Simulation summary

crystal & space group & case & functional & remark & result \\
\hline
Na3AsP2H18 & P-3m1 & +1.5% biaxial strain in the (10-10) plane & r²SCAN+D3(BJ) & doubtful: it includes the strain energy of another functional's geometry & ΔE vs. the undeformed cell 2.629 meV per atom \\
GeBi4Te7 & P-3m1 & -1.5% biaxial strain in the (0001) plane & DFT (LDA) & - & ΔE vs. the undeformed cell 3.403 meV per atom; average in-plane stress (tensile positive) -1.178 GPa \\
W7Mo & P-4m2 & +1.6% uniaxial strain along [001] & GFN1-xTB (tight binding) & - & ΔE vs. the undeformed cell 7.073 meV per atom; σ_uniaxial (tensile > 0) 7.473 GPa \\
SnS2 & - & freestanding sheet, +1.5% biaxial strain in its plane & DFT (LDA) & - & ΔE vs. the undeformed cell 4.412 meV per atom; avg. in-plane σ2D (tension > 0) 1.358 N/m \\
SnSi2 & Cm & +3.6% uniaxial strain along [100], other dimensions held & PET-OMat-S (machine-learned potential) & - & ΔE vs. the undeformed cell 11.38 meV per atom; σ_uniaxial (tensile > 0) 3.899 GPa \\
Ba4OBr6 & P6_3mc & -1.5% uniaxial strain along [0001] & DFT-PBE & - & ΔE vs. the undeformed cell 0.682 meV per atom; σ_uniaxial (tensile > 0) -0.397 GPa \\
CsAlSeTe & Fmmm & -1.5% uniaxial strain along [010] & PET-MAD-S 1.6 (machine-learned potential) & - & ΔE vs. the undeformed cell 0.462 meV per atom; σ_uniaxial (tensile > 0) -0.292 GPa \\
Mg6CdZnO8 & P4/mmm & +1.5% biaxial strain in the (001) plane & DFT-PBE & - & ΔE vs. the undeformed cell 3.379 meV per atom; average in-plane stress (tensile positive) 3.561 GPa \\
FeNiO2 & P3m1 & -3.6% biaxial strain in the (0001) plane & SevenNet-0 (machine-learned potential) & - & ΔE vs. the undeformed cell 18.60 meV per atom; average in-plane stress (tensile positive) -7.688 GPa \\
SiSn & Pmma & -2.4% biaxial strain in the (001) plane & GFN1-xTB (tight binding) & - & ΔE vs. the undeformed cell 7.525 meV per atom; average in-plane stress (tensile positive) -1.859 GPa \\
2H-GaSb & - & +2.4% uniaxial strain along [11-20] & DFT-r2SCAN & - & ΔE vs. the undeformed cell 4.331 meV per atom; σ_uniaxial (tensile > 0) 2.031 GPa \\
rock-salt LiCl & Fm-3m & -1% biaxial strain in the (001) plane & DFT-r2SCAN & - & ΔE vs. the undeformed cell 0.727 meV per atom; average in-plane stress (tensile positive) -0.716 GPa \\
RbKAs2F12 & P-1 & +0.8% biaxial strain in the (001) plane & MACE-MPA-0 (machine-learned potential) & - & ΔE vs. the undeformed cell 0.198 meV per atom; average in-plane stress (tensile positive) 0.266 GPa \\
In2GaAlO6 & Cm & +2% biaxial strain in the (001) plane, other dimensions held & SevenNet-l3i5+D3(BJ) (machine-learned potential) & - & ΔE vs. the undeformed cell 9.751 meV per atom; average in-plane stress (tensile positive) 6.210 GPa \\
VTiNbO6 & Cm & +3% biaxial strain in the (001) plane & MACE-MPA-0 (machine-learned potential) & - & ΔE vs. the undeformed cell 15.13 meV per atom; average in-plane stress (tensile positive) 6.714 GPa \\
Si2GeO6 & C222 & +1.6% uniaxial strain along [100] & DFT-PBE & - & ΔE vs. the undeformed cell 1.335 meV per atom; σ_uniaxial (tensile > 0) 1.937 GPa \\
SnSi3 & P3m1 & +1.6% biaxial strain in the (0001) plane, other dimensions held & GFN1-xTB (tight binding) & - & ΔE vs. the undeformed cell 5.825 meV per atom; average in-plane stress (tensile positive) 2.366 GPa \\
ZrSnSe4 & I-4 & +4.5% biaxial strain in the (110) plane & DFT-PBEsol & - & ΔE vs. the undeformed cell 10.35 meV per atom; average in-plane stress (tensile positive) 1.282 GPa \\
In2Ga2SSe3 & P3m1 & -1% biaxial strain in the (0001) plane & MACE-MPA-0+D3(BJ) (machine-learned potential) & - & ΔE vs. the undeformed cell 1.746 meV per atom; average in-plane stress (tensile positive) -1.043 GPa \\
Ru9Pt & P-6m2 & -0.5% biaxial strain in the (10-10) plane & PET-MAD-S 1.6 (machine-learned potential) & - & ΔE vs. the undeformed cell 1.180 meV per atom; average in-plane stress (tensile positive) -2.747 GPa \\
WMoN2 & Pmma & +3% uniaxial strain along [010], other dimensions held & SevenNet-l3i5 (machine-learned potential) & - & ΔE vs. the undeformed cell 12.96 meV per atom; σ_uniaxial (tensile > 0) 12.89 GPa \\
VOCl & - & freestanding sheet, +2% biaxial strain in its plane & SevenNet-l3i5 (machine-learned potential) & - & ΔE vs. the undeformed cell 6.717 meV per atom; avg. in-plane σ2D (tension > 0) 2.423 N/m \\
ScNbMo2Fe2 & Imm2 & +0.5% uniaxial strain along [010] & SevenNet-l3i5 (machine-learned potential) & - & ΔE vs. the undeformed cell 0.125 meV per atom; σ_uniaxial (tensile > 0) 0.543 GPa \\
TaWTe8 & P422 & -1% uniaxial strain along [001] & SevenNet-0 (machine-learned potential) & doubtful: it relaxed to a cell whose proportions differ from the given one's by over 8% & ΔE vs. the undeformed cell 0.179 meV per atom; σ_uniaxial (tensile > 0) -0.173 GPa \\
8H-ZnS & - & +1% biaxial strain in the (10-10) plane, other dimensions held & PET-MAD-S 1.6 (machine-learned potential) & - & ΔE vs. the undeformed cell 2.130 meV per atom; average in-plane stress (tensile positive) 1.694 GPa \\
In2AlAs2Sb & Imm2 & +2.4% uniaxial strain along [001] & r²SCAN+rVV10 & - & ΔE vs. the undeformed cell 2.729 meV per atom; σ_uniaxial (tensile > 0) 1.334 GPa \\
CuSn4 & Ccce & +2% biaxial strain in the (001) plane, other dimensions held & DFT-PBE & - & ΔE vs. the undeformed cell 6.214 meV per atom; average in-plane stress (tensile positive) 2.170 GPa \\
YScSi2O7 & C2 & +3.6% biaxial strain in the (001) plane & DFT-r2SCAN & - & ΔE vs. the undeformed cell 21.80 meV per atom; average in-plane stress (tensile positive) 7.800 GPa \\
wurtzite MgTe & P6_3mc & -4.5% biaxial strain in the (0001) plane & DFT (LDA) & - & ΔE vs. the undeformed cell 27.63 meV per atom; average in-plane stress (tensile positive) -3.102 GPa \\
Ge3Si & R3m & +2.4% biaxial strain in the (11-20) plane, other dimensions held & DFT-PBEsol & - & ΔE vs. the undeformed cell 14.18 meV per atom; average in-plane stress (tensile positive) 4.031 GPa \\
alpha-BiFeO3 & - & +1.5% biaxial strain in the (0001) plane & SevenNet-0 (machine-learned potential) & - & ΔE vs. the undeformed cell 3.913 meV per atom; average in-plane stress (tensile positive) 3.231 GPa \\
HfTa2Ge6 & C222 & -3% biaxial strain in the (100) plane & PET-MAD-S 1.6 (machine-learned potential) & - & ΔE vs. the undeformed cell 35.72 meV per atom; average in-plane stress (tensile positive) -12.44 GPa \\